Simulation summary

[TM] YCo₂BSi (I4mm, no. 107), same cell size and shape as ScCo₂BSi: DOS near EF (about ±0.2 eV) = 0.364 states/eV per atom
[revTPSS] MgGeSe₃ (R-3, no. 148) (remark: doubtful: it includes the strain energy of another functional's geometry): ΔHf = -0.58 eV atom⁻¹
[r2SCAN meta-GGA] InGaN₂ (P-4m2, no. 115): isotropic average of the lattice thermal conductivity tensor at 300 K = 94.68 W m-1 K-1, κL perpendicular to c at 300 K = 104.3 W m-1 K-1, directionally averaged lattice thermal conductivity at 300 K without isotope scattering = 101.7 W m-1 K-1
[PET-MAD-S 1.6 (machine-learned potential)] tetragonal BaO2 (I4/mmm), -2% uniaxial strain along [100]: energy relative to the unstrained structure = 2.147 meV atom⁻¹, uniaxial stress σ (positive in tension) = -2.043 GPa
[RPA@r²SCAN] LiZrRuP (F-43m, no. 216): ΔHf = -0.63 eV atom⁻¹
[r2SCAN meta-GGA] Bi₂VSbO₈ (I-4, no. 82) (remark: without LO-TO splitting): maximum zone-center phonon frequency (no LO-TO splitting) = 794 cm^-1
[HSE06 hybrid DFT] Sc₂Rh₄Cu₂B (I4/mmm, no. 139): calculated band-gap energy = 0.00 eV
[MACE-MPA-0 (machine-learned potential)] RuCuAl (Cmcm): mean atomic volume = 13.3 Å^3/atom
[r2SCAN meta-GGA] TiSiC₂ (P-4m2, no. 115), +1% uniaxial strain parallel to [001]: mean atomic volume = 11.8 Å^3/atom
[r²SCAN+D3(BJ)] Na2HfI6 (R-3): direction-averaged hole mass mh (harmonic mean) = 0.655 mₑ
[GGA-PBEsol] BaSe₂S (Cc, no. 9) (remark: without LO-TO splitting): maximum zone-center phonon frequency (no LO-TO splitting) = 320 cm^-1
[HSE06 hybrid DFT] In₅GaP₅As (Pmm2, no. 25), same cell size and shape as In₅GaP₅Sb: calculated smallest direct gap = 0.995 eV
[LDA+SOC] InBPSb (R3m, no. 160), -1.5% uniaxial strain parallel to [0001]: calculated band-gap energy = 0.35 eV
[r2SCAN meta-GGA] CrB (Pnma): density ρ = 6.325 g/cm^3, mean nearest-neighbour distance = 1.953 Å, lattice parameter a = 5.453 Å, b = 2.906 Å, lattice constant c = 4.162 Å, mean distance between the chromium site and the 7 closest atoms = 2.176 Å [experiment: CrB (orthorhombic, Cmcm): density 6.17 g/cm³]
[DFT-LDA] In₃Ga₃Se₂STe₃ (P1, no. 1) (remark: doubtful: it includes the strain energy of another functional's geometry): ΔHf = -0.35 eV atom⁻¹
[DFT-LDA] Sc₂GeSb₂Te₇ (P-3m1, no. 164): arithmetic mean of the Voigt and Reuss shear moduli = 21.09 GPa, Hill Young's modulus EH = 52.96 GPa, second-order elastic constant C11 = 79.50 GPa, second-order elastic constant C12 = 21.54 GPa, second-order elastic constant C13 = 19.98 GPa